Simulation summary

[r2SCAN meta-GGA] Ni₂AuZn in P4/mmm: calculated energy band gap = 0.0 eV